Computed values

calcium tin vanadium oxide Ca7SnV8O16 (C2) by HSE06 → density ρ 4.70 g/cm³, ΔE vs. competing phases 129 meV per atom
strontium rhodium silicide SrRh6Si4 (P-6m2) by r2SCAN → volume per atom 14.7 Å3/atom